- cubic Cu3MnSe4 [P-43m]: r2SCAN square root of the per-axis mean-square displacement (MSD) of Cu at 0 K 0.051 Å, square root of the per-axis mean-square displacement (MSD) of Mn at 0 K 0.045 Å, square root of the per-axis mean-square displacement (MSD) of Se at 0 K 0.045 Å
- Mn2CrO4 [C2/c]: r2SCAN+U square root of the per-axis mean-square displacement (MSD) of Mn at 0 K 0.040 Å, square root of the per-axis mean-square displacement (MSD) of Cr at 0 K 0.037 Å, square root of the per-axis mean-square displacement (MSD) of O at 0 K 0.053 Å
- rhombohedral Mg2CoF6 [R3]: r2SCAN+U square root of the per-axis mean-square displacement (MSD) of Mg at 0 K 0.051 Å, square root of the per-axis mean-square displacement (MSD) of Co at 0 K 0.042 Å, square root of the per-axis mean-square displacement (MSD) of F at 0 K 0.061 Å
- Ba3Pb2Cl10 [R-3m]: r2SCAN+rVV10 square root of the per-axis mean-square displacement (MSD) of Ba at 0 K 0.042 Å, square root of the per-axis mean-square displacement (MSD) of Pb at 0 K 0.046 Å, square root of the per-axis mean-square displacement (MSD) of Cl at 0 K 0.062 Å
- monoclinic KInP2O7 [P2_1/c]: r2SCAN square root of the per-axis mean-square displacement (MSD) of K at 0 K 0.067 Å, square root of the per-axis mean-square displacement (MSD) of In at 0 K 0.034 Å, square root of the per-axis mean-square displacement (MSD) of P at 0 K 0.042 Å, square root of the per-axis mean-square displacement (MSD) of O at 0 K 0.063 Å
- monoclinic Ca2InRuO6 [P2_1/c]: r2SCAN square root of the per-axis mean-square displacement (MSD) of Ca at 0 K 0.048 Å, square root of the per-axis mean-square displacement (MSD) of In at 0 K 0.032 Å, square root of the per-axis mean-square displacement (MSD) of Ru at 0 K 0.029 Å, square root of the per-axis mean-square displacement (MSD) of O at 0 K 0.057 Å
- Ca3ZnON2 [P4/mmm]: r2SCAN square root of the per-axis mean-square displacement (MSD) of Ca at 0 K 0.046 Å, square root of the per-axis mean-square displacement (MSD) of Zn at 0 K 0.043 Å, square root of the per-axis mean-square displacement (MSD) of O at 0 K 0.061 Å, square root of the per-axis mean-square displacement (MSD) of N at 0 K 0.058 Å
- orthorhombic LiMnF4·H2O [Pnma]: r2SCAN+U square root of the per-axis mean-square displacement (MSD) of Li at 0 K 0.092 Å, square root of the per-axis mean-square displacement (MSD) of Mn at 0 K 0.041 Å, square root of the per-axis mean-square displacement (MSD) of O at 0 K 0.074 Å, square root of the per-axis mean-square displacement (MSD) of H at 0 K 0.156 Å, square root of the per-axis mean-square displacement (MSD) of F at 0 K 0.066 Å
- orthorhombic TaNiB2 [Pnma]: r2SCAN square root of the per-axis mean-square displacement (MSD) of Ta at 0 K 0.026 Å, square root of the per-axis mean-square displacement (MSD) of Ni at 0 K 0.036 Å, square root of the per-axis mean-square displacement (MSD) of B at 0 K 0.053 Å
- orthorhombic Gd2SnS5 [Pbam]: r2SCAN square root of the per-axis mean-square displacement (MSD) of Gd at 0 K 0.035 Å, square root of the per-axis mean-square displacement (MSD) of Sn at 0 K 0.036 Å, square root of the per-axis mean-square displacement (MSD) of S at 0 K 0.050 Å
- hexagonal Ba3As2P [P-62m]: r2SCAN+rVV10 square root of the per-axis mean-square displacement (MSD) of Ba at 0 K 0.040 Å, square root of the per-axis mean-square displacement (MSD) of As at 0 K 0.047 Å, square root of the per-axis mean-square displacement (MSD) of P at 0 K 0.058 Å
- LaPd2As2 [I4/mmm]: r2SCAN square root of the per-axis mean-square displacement (MSD) of La at 0 K 0.037 Å, square root of the per-axis mean-square displacement (MSD) of Pd at 0 K 0.049 Å, square root of the per-axis mean-square displacement (MSD) of As at 0 K 0.044 Å